DFT results

In3I2Br (P-3m1) by r²SCAN+rVV10 => volumetric mass density 4.86 g/cm³, energy relative to the most stable decomposition products 66 meV/atom, cohesive energy of the solid 2.58 eV atom⁻¹
lead cadmium iodide Pb3CdI8 (R-3m) by r²SCAN+rVV10 => volumetric mass density 5.98 g/cm³, energy relative to the most stable decomposition products 10 meV/atom, cohesive energy of the solid 2.57 eV atom⁻¹
LaPtSi (I41md) by DFT (r2SCAN) => volumetric mass density 9.00 g/cm³, energy relative to the most stable decomposition products -70 meV/atom, DOS at the Fermi level 0.64 per eV per atom
ordered Ba0.5Ca0.5O (P4/mmm) by DFT (r2SCAN) => volumetric mass density 4.82 g/cm³, energy relative to the most stable decomposition products 208 meV/atom, cohesive energy of the solid 5.23 eV atom⁻¹
BiTi2PS2 (R-3m) by DFT (r2SCAN) => volumetric mass density 5.55 g/cm³, energy relative to the most stable decomposition products 60 meV/atom, cohesive energy of the solid 4.63 eV atom⁻¹, DOS at the Fermi level 0.46 per eV per atom
thorium manganese silicide ThMn2Si2 (I4/mmm) by DFT (r2SCAN) => volumetric mass density 7.49 g/cm³, energy relative to the most stable decomposition products -104 meV/atom, cohesive energy of the solid 4.98 eV atom⁻¹, DOS at the Fermi level 0.36 per eV per atom
KBaPd3Au (R3m) by DFT (r2SCAN) => volumetric mass density 8.98 g/cm³, cohesive energy of the solid 3.60 eV atom⁻¹, DOS at the Fermi level 0.201 per eV per atom
niobia (Nb2O5) (Amm2) by DFT (r2SCAN) => volumetric mass density 3.83 g/cm³, cohesive energy of the solid 6.66 eV atom⁻¹ [experimental value: Nb2O5 (monoclinic): density = 4.6 g/cm³; Nb2O5 (phase not stated): cohesive energy = 6.85 eV per atom (atomization enthalpy at 298 K, from measured heats, thermochemical cycle)]
cesium lead carbonate fluoride (CsPb(CO3)F) (P-6m2) by DFT (r2SCAN) => volumetric mass density 5.50 g/cm³, energy relative to the most stable decomposition products -22 meV/atom, cohesive energy of the solid 4.86 eV atom⁻¹
titanium technetium antimonide TiTc2Sb (Fm-3m) by DFT (r2SCAN) => volumetric mass density 9.71 g/cm³, energy relative to the most stable decomposition products -76 meV/atom, cohesive energy of the solid 5.34 eV atom⁻¹, DOS at the Fermi level 0.50 per eV per atom
cesium nickel antimonide CsNi2Sb2 (C2/m) by DFT (r2SCAN) => volumetric mass density 5.97 g/cm³, energy relative to the most stable decomposition products 42 meV/atom, cohesive energy of the solid 3.32 eV atom⁻¹, DOS at the Fermi level 0.40 per eV per atom
intermetallic ErGa (Cmcm) by DFT (r2SCAN) => volumetric mass density 8.59 g/cm³, energy relative to the most stable decomposition products -45 meV/atom, DOS at the Fermi level 0.54 per eV per atom
Ca2BrF2 (P4/nmm) by optB86b-vdW => volumetric mass density 3.22 g/cm³, energy relative to the most stable decomposition products 23 meV/atom, DOS at the Fermi level 0.12 per eV per atom
trisulfur dichloride (S3Cl2) (C2/c) by r²SCAN+rVV10 => volumetric mass density 2.13 g/cm³, energy relative to the most stable decomposition products 44 meV/atom, cohesive energy of the solid 2.54 eV atom⁻¹
potassium niobium sulfide KNbS2 (P63/mmc) by DFT (r2SCAN) => volumetric mass density 4.04 g/cm³, energy relative to the most stable decomposition products -5 meV/atom, cohesive energy of the solid 4.69 eV atom⁻¹
silver aluminum chloride AgAlCl5 (I-4) by r²SCAN+rVV10 => volumetric mass density 3.16 g/cm³, energy relative to the most stable decomposition products 43 meV/atom, cohesive energy of the solid 3.19 eV atom⁻¹, DOS at the Fermi level 0.15 per eV per atom